r2SCAN+D3(BJ) run on Sr3Bi2O4Te2 (R-3m) finished: formation energy = -1.80 eV per atom
SevenNet-l3i5+D3(BJ) (machine-learned potential) run on LuBi3O4Br4 (I4mm) finished: formation energy = -1.76 eV per atom
DFT (PBEsol) run on Si3GeC4 (P-43m) finished: formation energy = -0.11 eV per atom
DFT-LDA run on Ir2PtAl4 (R-3m) (remark: doubtful: it includes the strain energy of another functional's geometry) finished: formation energy = -0.92 eV per atom